HgMg4Se2Te3 [Imm2]
functional: DFT-PBEsol
computed E_g (direct): 1.127 eV

TaMoAu [Cmmm]
functional: PET-OMat-S (machine-learned potential)
Debye temperature from elastic constants: 254.9 K

AlNa3P2 [Ibam]
functional: DFT-r2SCAN
computed E_g (direct): 2.174 eV

Hg4SSe2Te [P4/mmm]
functional: BLYP
V/N: 27.1 Å3/atom